With harmonic transition-state theory on r²SCAN+rVV10//rev-vdW-DF2, we obtain for *CCH2CH2C → *CCH2CHC + *H over Ir(111) (remark: the same calculation in rev-vdW-DF2 missed its lab check on barriers) a log10 k_fwd (s⁻¹) at 200 °C of 4.4, a log10 k_fwd (s⁻¹) at 300 °C of 5.9, a log10 k_fwd (s⁻¹) at 400 °C of 6.9 and a 300 °C reverse rate constant per site at unit coverages, log10(k/s⁻¹) of 6.3. Calculations on the reaction MoCp2Cl2* + Al* → MoCp2Cl* + AlCl* on Mo(110) with harmonic transition-state theory on optB88-vdW//rev-vdW-DF2 (remark: the same calculation in rev-vdW-DF2 missed its lab check on barriers; further bonds break past the saddle) yield a base-10 logarithm of the per-site forward rate constant in s⁻¹ at 200 °C and unit coverages of 12.1, a base-10 logarithm of the per-site forward rate constant in s⁻¹ at 300 °C and unit coverages of 12.3, a base-10 logarithm of the per-site forward rate constant in s⁻¹ at 400 °C and unit coverages of 12.5 and a 300 °C reverse rate constant per site at unit coverages, log10(k/s⁻¹) of -12.7. With harmonic transition-state theory on r²SCAN+rVV10//rev-vdW-DF2, we obtain for *CHCCCH2CHC → *CHCCCHCHC + *H over Rh(211) (remark: the same calculation in rev-vdW-DF2 missed its lab check on barriers; the slab's lower magnetic state isn't used) a log10 k_fwd (s⁻¹) at 200 °C of 4.3, a log10 k_fwd (s⁻¹) at 300 °C of 5.8, a log10 k_fwd (s⁻¹) at 400 °C of 7.0 and a 300 °C reverse rate constant per site at unit coverages, log10(k/s⁻¹) of 2.7. With harmonic transition-state theory on r²SCAN+rVV10//rev-vdW-DF2, we obtain for the surface reaction CHC_ads → C2_ads + H_ads on Ru(0001) with 3.9 × 10¹⁴ cm⁻² of preadsorbed CN (1.02 nm² cell) (remark: the same calculation in rev-vdW-DF2 missed its lab check on clean surfaces' barriers) a log10 k_fwd (s⁻¹) at 200 °C of -0.7, a log10 k_fwd (s⁻¹) at 300 °C of 1.8, a log10 k_fwd (s⁻¹) at 400 °C of 3.5 and a 300 °C reverse rate constant per site at unit coverages, log10(k/s⁻¹) of 7.0. With harmonic transition-state theory on rev-vdW-DF2, we obtain for *CH2CCH → *CHCCH + *H over Cu(111) (remark: this method missed its lab check on barriers) a log10 k_fwd (s⁻¹) at 200 °C of 0.0, a log10 k_fwd (s⁻¹) at 300 °C of 2.3, a log10 k_fwd (s⁻¹) at 400 °C of 3.8 and a 300 °C reverse rate constant per site at unit coverages, log10(k/s⁻¹) of 7.0. Calculations on the step TiHI3* + H* → TiI3* + H2* on the Al-terminated γ-TiAl(110) surface with harmonic transition-state theory on RPBE//rev-vdW-DF2 (remark: the saddle is only one stage's, and another may be higher; a lower path, on which other bonds change too, may exist; DFT didn't follow the whole path) yield a base-10 logarithm of the per-site forward rate constant in s⁻¹ at 200 °C and unit coverages of -0.4, a base-10 logarithm of the per-site forward rate constant in s⁻¹ at 300 °C and unit coverages of 2.1, a base-10 logarithm of the per-site forward rate constant in s⁻¹ at 400 °C and unit coverages of 3.8 and a 300 °C reverse rate constant per site at unit coverages, log10(k/s⁻¹) of 5.0. With harmonic transition-state theory on r²SCAN+rVV10//rev-vdW-DF2, we obtain for CH3I_ads → CH3_ads + I_ads on aluminum-terminated Al3Ta(110) (remark: the same calculation in rev-vdW-DF2 missed its lab check on barriers) a log10 k_fwd (s⁻¹) at 200 °C of 6.1, a log10 k_fwd (s⁻¹) at 300 °C of 7.2, a log10 k_fwd (s⁻¹) at 400 °C of 8.0, a 300 °C reverse rate constant per site at unit coverages, log10(k/s⁻¹) of -7.6 and a log10 of the fraction of gas-phase collisions with the surface that lead to reaction at 300 °C of -3.8. With harmonic transition-state theory on RPBE//rev-vdW-DF2, we obtain for the reaction CH2OH* → CH2* + OH* on Si-terminated hexagonal MoSi2(10-11) (remark: the surface itself rearranges) a log10 k_fwd (s⁻¹) at 200 °C of 7.1, a log10 k_fwd (s⁻¹) at 300 °C of 8.2 and a log10 k_fwd (s⁻¹) at 400 °C of 9.0. Calculations on the surface reaction Al(CH3)2Cl* + TiBr4* ⟶ Al(CH3)2BrCl* + TiBr3* on the Al-terminated Al3Ti(110) slab with harmonic transition-state theory on rev-vdW-DF2 (remark: this method missed its lab check on barriers; an adsorbate has partly split; the program warned about an electronic state; only an estimate, as no saddle converged) yield a base-10 logarithm of the per-site forward rate constant in s⁻¹ at 200 °C and unit coverages of 6.6, a base-10 logarithm of the per-site forward rate constant in s⁻¹ at 300 °C and unit coverages of 7.8 and a base-10 logarithm of the per-site forward rate constant in s⁻¹ at 400 °C and unit coverages of 8.6. With harmonic transition-state theory on optB88-vdW//rev-vdW-DF2, we obtain for *Ru(PF3)3 → *Ru(PF3)2 + *PF3 on the Al-terminated (100) facet of RuAl (remark: the same calculation in rev-vdW-DF2 missed its lab check on barriers; the barrier may be too low, as DFT didn't follow the whole path) a log10 k_fwd (s⁻¹) at 200 °C of 1.6, a log10 k_fwd (s⁻¹) at 300 °C of 3.7 and a log10 k_fwd (s⁻¹) at 400 °C of 5.2. With harmonic transition-state theory on RPBE//rev-vdW-DF2, we obtain for HCN* → CN* + H* on the Ni/Si-terminated NiSi(010) surface (lattice parameters b < a < c) (remark: the surface itself rearranges) a log10 k_fwd (s⁻¹) at 200 °C of 2.1, a log10 k_fwd (s⁻¹) at 300 °C of 4.1, a log10 k_fwd (s⁻¹) at 400 °C of 5.5, a 300 °C reverse rate constant per site at unit coverages, log10(k/s⁻¹) of 5.6 and a log10 of the fraction of gas-phase collisions with the surface that lead to reaction at 300 °C of -2.8. Calculations on the surface reaction Ta(NH3)Br* → TaBr* + NH3* on the N termination of ε-phase TaN(10-11) with harmonic transition-state theory on RPBE//rev-vdW-DF2 (remark: the barrier may be too low, as DFT didn't follow the whole path; the saddle is mainly another motion than the bond's breaking) yield a log10 k_fwd (s⁻¹) at 200 °C of 8.2, a log10 k_fwd (s⁻¹) at 300 °C of 9.0, a log10 k_fwd (s⁻¹) at 400 °C of 9.5 and a 300 °C reverse rate constant per site at unit coverages, log10(k/s⁻¹) of 5.6. With harmonic transition-state theory on r²SCAN+rVV10//rev-vdW-DF2, we obtain for bond scission in SiBr2CH3* yielding SiBrCH3* + Br* on Si-terminated TiSi(210) (axes chosen so that b < c < a) (remark: the same calculation in rev-vdW-DF2 missed its lab check on barriers) a log10 k_fwd (s⁻¹) at 200 °C of 11.7, a log10 k_fwd (s⁻¹) at 300 °C of 11.9, a log10 k_fwd (s⁻¹) at 400 °C of 12.1 and a 300 °C reverse rate constant per site at unit coverages, log10(k/s⁻¹) of 11.7. With harmonic transition-state theory on RPBE//rev-vdW-DF2, we obtain for the surface reaction SiI3N(C(CH3)(NCH(CH3)2))(CH(CH3)2)(ads) → iPr-amd(ads) + SiI3(ads) on NiSi2(111) with Si termination (iPr-amd: N,N'-diisopropylacetamidinate) (remark: a lower, chelated state may have been missed; the reactant is unbound in this method, so this means little) a log10 k_fwd (s⁻¹) at 200 °C of -5.9, a log10 k_fwd (s⁻¹) at 300 °C of -2.7 and a log10 k_fwd (s⁻¹) at 400 °C of -0.5. With harmonic transition-state theory on rev-vdW-DF2, we obtain for the reaction CH3CH2CH* → CH3CH2C* + H* on Si-terminated C54-TiSi2(111) (remark: this method missed its lab check on barriers) a log10 k_fwd (s⁻¹) at 200 °C of 8.0, a log10 k_fwd (s⁻¹) at 300 °C of 8.9, a log10 k_fwd (s⁻¹) at 400 °C of 9.5 and a 300 °C reverse rate constant per site at unit coverages, log10(k/s⁻¹) of 8.6.